First-principles data

r²SCAN run on Ge2Pd2Sr (space group I4/mmm), (001) facet, terminated by a half-occupied layer of Sr over Ge finished: E_vac − EF = 1.75 eV
r²SCAN run on YNi2B2C (space group I4/mmm), (001) surface, ending in YC over B finished: E_vac − EF = 2.86 eV
r²SCAN run on CaGaGe (space group P63/mmc), (10-10) facet, terminated by 0.5 Ca (out of 2 Ca) over Ga (out of GaGe), Ge (out of GaGe), 1.5 Ca (out of 2 Ca) and GaGe finished: E_vac − EF = 3.37 eV
r2SCAN+rVV10 run on As3Ca5 (space group P63/mcm), (0001) facet, terminated by a half-occupied layer of Ca over Ca3As3 finished: E_vac − EF = 1.88 eV
r²SCAN run on Ge2Ir3La (space group P6/mmm), (10-10) facet, terminated by LaIr over Ge finished: E_vac − EF = 3.93 eV
r²SCAN run on Al4Mn (space group Cm), (001) facet, terminated by 2 Al over Al, 2 Al and 2 Mn finished: E_vac − EF = 4.11 eV
r²SCAN run on ThCr2Si2-type LaCo2Si2 (space group I4/mmm), (001) surface, ending in Si over 2 Co finished: E_vac − EF = 4.85 eV
r²SCAN run on L12 Pd3Ti (space group Pm-3m), (100) facet, terminated by TiPd over 2 Pd finished: E_vac − EF = 4.53 eV
r²SCAN run on La2C3 (space group I-43d), (211) surface, ending in La over La and C finished: E_vac − EF = 2.63 eV
r²SCAN run on Fe2Si2Tb (space group I4/mmm), (103) facet, terminated by Fe over Si finished: E_vac − EF = 3.90 eV
r²SCAN run on hexagonal-diamond germanium, (10-10) facet, terminated by Ge over Ge finished: E_vac − EF = 4.58 eV; vs expt.: Ge (diamond, Fd-3m): work function 5 eV
r²SCAN run on BaLaSi2 (space group Cmcm), (010) facet, terminated by Ba over 2 Si finished: E_vac − EF = 2.14 eV
r²SCAN run on Co3Ga (space group Fm-3m), (111) facet, terminated by a half-occupied layer of Co over Ga finished: E_vac − EF = 4.16 eV
r²SCAN run on SbSc2 (space group P4/nmm), (110) facet, terminated by a half-occupied layer of Sc over ScSb finished: E_vac − EF = 3.35 eV
r²SCAN run on MoIr3 (space group P63/mmc), (0001) surface, ending in MoIr3 over MoIr3 finished: E_vac − EF = 5.37 eV
r²SCAN run on YMnSe3 (space group Pnma), (101) surface, ending in Se over Y finished: E_vac − EF = 5.64 eV